Crystal  Case  Functional  Remark  Result
SiBr2(CH3)2* → SiBr2CH3* + CH3* on Mo(110)  -  harmonic transition-state theory on rev-vdW-DF2  this method missed its lab check on barriers; the path may rise further; only an estimate, as no saddle converged; further bonds break past the saddle  log10 of the forward rate constant in s⁻¹ at 200 °C 11.1; log10 of the forward rate constant in s⁻¹ at 300 °C 11.4; log10 of the forward rate constant in s⁻¹ at 400 °C 11.5; log₁₀(k_−1/s⁻¹), reverse step, per site with θ = 1 for each reacting adsorbate, T = 300 °C 8.9; log10 of the reactive sticking coefficient at 300 °C 0.0
reaction Ru(CH2CHCHCH2)(PhEt)* + O* → Ru(PhEt)* + CH2CHCHCH2O* on Ru(10-15)  PhEt: ethylbenzene  harmonic transition-state theory on r²SCAN+rVV10//rev-vdW-DF2  the same calculation in rev-vdW-DF2 missed its lab check on barriers; only an estimate, as no saddle converged  log10(kf/s⁻¹) at 200 °C, per site at unit coverages 0.9; log10(kf/s⁻¹) at 300 °C, per site at unit coverages 2.9; log10(kf/s⁻¹) at 400 °C, per site at unit coverages 4.3; log₁₀(k_−1/s⁻¹), reverse step, per site with θ = 1 for each reacting adsorbate, T = 300 °C -2.9